Simulation summary

## GaIr$_{4}$Mn$_{3}$ (Pmmm), neutral V$_{Ga}$ defect, 32-atom cell
DFT (PBEsol) results
remark: doubtful
density of states within about 0.4 eV of the Fermi level: 0.716 states/eV per atom
spin polarisation near the Fermi level: 7.06 %
net spin moment of the cell: 13.15 μB
largest spin moment on one atom: 2.941 μB

## AuCa$_{2}$Pt (P4/mmm), Pd$_{Au}$ defect, 1 in 8
HSE06 hybrid DFT results
density of states within about 0.4 eV of the Fermi level: 0.340 states/eV per atom

## N$_{8}$Sc$_{5}$Ti$_{3}$ (R$\bar{3}$m), In$_{Sc}$ defect (site 3 of 3), 1 in 10
HSE06 hybrid DFT results
density of states within about 0.4 eV of the Fermi level: 0.217 states/eV per atom

## GaTi$_{3}$Zn$_{2}$ (C2/m)
r2SCAN+D3(BJ) results
density of states within about 0.4 eV of the Fermi level: 0.819 states/eV per atom

## Cu$_{4}$Ga$_{8}$Y (C2/m), neutral V$_{Cu}$ defect, 26-atom cell
r2SCAN+D3(BJ) results
density of states within about 0.4 eV of the Fermi level: 0.274 states/eV per atom

## AlLa$_{2}$Rh$_{3}$Si$_{4}$ (P$\bar{4}$m2), neutral V$_{Si}$ defect (site 2 of 3), 30-atom cell
LAK results
remark: doubtful: the average over energy may be far from the value at the Fermi level itself, and can even change the other way
density of states within about 0.4 eV of the Fermi level: 0.512 states/eV per atom

## AsFr$_{4}$Pd$_{2}$Sb (Amm2)
r2SCAN-L results
density of states within about 0.4 eV of the Fermi level: 0.607 states/eV per atom

## Y2Pt3CuGe4 (C222)
r2SCAN meta-GGA results
density of states within about 0.4 eV of the Fermi level: 0.395 states/eV per atom